Task: estimate the PBE result for Li2PtIn2 (space group Pn-3m).
Answer: crystal density 6.38 g/cc, cohesive energy (E_coh) 3.04 eV atom⁻¹ and DOS(EF) 0.31 per eV per atom

Task: estimate the r2SCAN+rVV10 result for Ge2Si2BiAs5 (space group #164).
Answer: crystal density 5.23 g/cc, energy relative to the most stable decomposition products 63 meV/atom and cohesive energy (E_coh) 3.58 eV atom⁻¹

Q: What does r2SCAN give for SrIrIn2 (space group Cmcm)?
A: The crystal density is 8.71 g/cc, the energy relative to the most stable decomposition products is -46 meV/atom, the cohesive energy (E_coh) is 3.96 eV atom⁻¹ and the DOS(EF) is 0.49 per eV per atom.

Task: estimate the r2SCAN result for Nb5Zr2Mg (space group #123).
Answer: crystal density 7.02 g/cc, energy relative to the most stable decomposition products 33 meV/atom, cohesive energy (E_coh) 5.62 eV atom⁻¹ and DOS(EF) 1.31 per eV per atom

Q: What does r2SCAN give for Os2LuB3 (space group #63)?
A: The crystal density is 14.68 g/cc, the energy relative to the most stable decomposition products is 61 meV/atom, the cohesive energy (E_coh) is 7.04 eV atom⁻¹ and the DOS(EF) is 0.23 per eV per atom.

Task: estimate the r2SCAN+rVV10 result for Fe2RbCsTe4 (space group #13).
Answer: crystal density 4.81 g/cc, energy relative to the most stable decomposition products -2 meV/atom and cohesive energy (E_coh) 3.33 eV atom⁻¹

Q: What does r2SCAN+rVV10 give for Tl3PbNbO5 (space group Cm)?
A: The crystal density is 9.47 g/cc, the energy relative to the most stable decomposition products is -5 meV/atom and the cohesive energy (E_coh) is 4.77 eV atom⁻¹.

Q: What does r2SCAN give for NiCeC2 (space group #9) (spin-paired calculation)?
A: The crystal density is 7.23 g/cc, the cohesive energy (E_coh) is 6.25 eV atom⁻¹ and the DOS(EF) is 1.132 per eV per atom.

Task: estimate the r2SCAN result for ThOSe (space group #129).
Answer: crystal density 9.42 g/cc, energy relative to the most stable decomposition products -117 meV/atom and cohesive energy (E_coh) 6.99 eV atom⁻¹
In the lab, it shows a density of 9.61 g/cm³ (PbFCl type, directly measured density).

Q: What does PBE give for V2B2N (space group R-3m)?
A: The crystal density is 5.53 g/cc, the energy relative to the most stable decomposition products is 207 meV/atom, the cohesive energy (E_coh) is 6.50 eV atom⁻¹ and the DOS(EF) is 0.63 per eV per atom.

Q: What does HSEsol give for BaLi2As2 (space group #71)?
A: The crystal density is 4.59 g/cc and the energy relative to the most stable decomposition products is 273 meV/atom.

Q: What does r2SCAN give for PtNaRbAs2 (space group #57)?
A: The crystal density is 4.61 g/cc, the energy relative to the most stable decomposition products is 61 meV/atom and the cohesive energy (E_coh) is 3.20 eV atom⁻¹.

Q: What does r2SCAN+rVV10 give for Zr2CSe MAX phase (space group P63/mmc)?
A: The crystal density is 6.93 g/cc, the energy relative to the most stable decomposition products is -111 meV/atom, the cohesive energy (E_coh) is 7.02 eV atom⁻¹ and the DOS(EF) is 0.165 per eV per atom.

Q: What does r2SCAN+rVV10 give for MoNbSr2O6 (space group #194)?
A: The crystal density is 5.84 g/cc, the energy relative to the most stable decomposition products is 43 meV/atom and the cohesive energy (E_coh) is 6.31 eV atom⁻¹.

Task: estimate the PBE result for BaLi2Te2 (space group #139).
Answer: crystal density 4.69 g/cc, energy relative to the most stable decomposition products 36 meV/atom and cohesive energy (E_coh) 3.31 eV atom⁻¹

Q: What does r2SCAN give for Ti3Zr3B2S4 (space group #156)?
A: The crystal density is 5.10 g/cc, the energy relative to the most stable decomposition products is 62 meV/atom, the cohesive energy (E_coh) is 6.06 eV atom⁻¹ and the DOS(EF) is 0.36 per eV per atom.